Calculated properties

Task: estimate the r2SCAN meta-GGA result for TbRu3B2 (space group P6/mmm).
Answer: shear modulus 112 GPa, Young's modulus 289 GPa, Poisson ratio 0.30, density 10.2 g/cm³, hydrostatic bulk modulus 237 GPa and universal anisotropy index 0.10